DFT results

Ru in P63/mmc, W-H pair (W on Ru's site and interstitial H), 96-site supercell, 3.57 Å apart, sharing 2 host neighbours, H beside 6 Ru
functional: PBEsol on rescaled r2SCAN geometries
remark: not checked against measurements
binding energy (positive if they attract): 0.018 eV

Mo in Im-3m, interstitial-substitutional H-P pair (P on the Mo site), 108-site cell, d_pair = 2.91 Å, 2 host neighbors in common, CN(H–Mo) = 4
functional: PBEsol on rescaled r2SCAN geometries
remark: not checked against measurements
binding energy (positive if they attract): 0.060 eV

Cu in Fm-3m, pair of substitutional iridium (replacing copper) and interstitial carbon atoms, supercell of 108 sites, pair distance 4.08 Å, 1 shared host neighbour, C with 6 neighbouring Cu
functional: RPBE on rescaled r2SCAN geometries
remark: not checked against measurements; may not be converged with the k-mesh
binding energy (positive if they attract): 0.016 eV